At the r2SCAN+rVV10 level, CaZrO3(010) [Pnma] on top of 1L-WSe2 (remark: an idealized interface; this method failed its lab check) shows a clamped-ion inverse interface capacitance of 6.2 m²/F and a ΔEOT (frozen ions) of 2.1 Å. At the r2SCAN+rVV10 level, SrF2(111) [Fm-3m] on top of W(110) [Im-3m] (remark: an idealized interface; this method failed its lab check) shows a clamped-ion inverse interface capacitance of 0.1 m²/F and a ΔEOT (frozen ions) of 0.0 Å. At the r2SCAN+rVV10 level, SiO2(10-10) [P3221] on top of MoO2(100) [P42/mnm] (remark: an idealized interface; this method failed its lab check) shows a clamped-ion inverse interface capacitance of 1.9 m²/F and a ΔEOT (frozen ions) of 0.6 Å. At the r2SCAN+rVV10 level, P4/nmm LaOF(001) on P-6m2 WN(10-10) (remark: an idealized interface; this method failed its lab check) shows a clamped-ion inverse interface capacitance of 0.5 m²/F and a ΔEOT (frozen ions) of 0.2 Å. According to r2SCAN+rVV10, F-43m BN(110) on Fm-3m Ni(110) (remark: an idealized interface; this method failed its lab check) has a clamped-ion inverse interface capacitance of -1.7 m²/F and a ΔEOT (frozen ions) of -0.6 Å. According to r2SCAN+rVV10, SrF2(111) [Fm-3m] on top of Rh(111) [Fm-3m] (remark: an idealized interface; this method failed its lab check) has a clamped-ion inverse interface capacitance of 0.2 m²/F and a ΔEOT (frozen ions) of 0.1 Å. At the r2SCAN+rVV10 level, Si3N4(0001) [P63/m] on top of CoSi2(111) [Fm-3m] (remark: an idealized interface; this method failed its lab check) shows a clamped-ion inverse interface capacitance of 0.4 m²/F and a ΔEOT (frozen ions) of 0.1 Å. At the r2SCAN+rVV10 level, Pbca HfO2(011) on P63/mmc Ti(0001) (remark: an idealized interface; this method failed its lab check) shows a clamped-ion inverse interface capacitance of -1.9 m²/F and a ΔEOT (frozen ions) of -0.7 Å. At the r2SCAN+rVV10 level, LaOBr(001) [P4/nmm] on top of NiAl(110) [Pm-3m] (remark: an idealized interface; this method failed its lab check) shows a clamped-ion inverse interface capacitance of 7.3 m²/F and a ΔEOT (frozen ions) of 2.5 Å. At the r2SCAN+rVV10 level, Fd-3m MgAl2O4(110) on Im-3m Nb(110) (remark: an idealized interface; this method failed its lab check) shows a clamped-ion inverse interface capacitance of -1.6 m²/F and a ΔEOT (frozen ions) of -0.6 Å. At the r2SCAN+rVV10 level, Pn-3m SiC2N4(100), distorted by relaxation, on P42/mnm MoO2(001) (remark: carriers leaked into the film; an idealized interface; this method failed its lab check) shows a clamped-ion inverse interface capacitance of -4.0 m²/F and a ΔEOT (frozen ions) of -1.4 Å. At the r2SCAN+rVV10 level, PbZrO3(001) [Pbam] (distorted by relaxation) on top of WN(10-12) [P-6m2] (remark: an idealized interface; this method failed its lab check) shows a clamped-ion inverse interface capacitance of -0.4 m²/F and a ΔEOT (frozen ions) of -0.1 Å.